Simulation summary

gaseous Ag(CO), name: carbonylsilver | ωB97M-V//ωB97X-D3(BJ) | Ag(5s) character of the hole left by vertical ionisation 80 % | C(2p) character of the hole left by vertical ionisation 6 % | C(2s) character of the hole left by vertical ionisation 4 % | weight of the vertical-ionisation hole orbital outside the span of the occupied free-atom shells 7 % | rms radius of the hole orbital for vertical ionization 2.0 Å